Crystal & Symmetry & Functional & Result \\
\hline
Ge2S3Se & Pm & RPA@r2SCAN & formation enthalpy -0.3 eV atom⁻¹ \\
TiTeS$_{2}$ & Pmn2$_{1}$ & DFT-LDA & average DOS within approximately ±0.4 eV of the Fermi level 0.223 states/eV per atom \\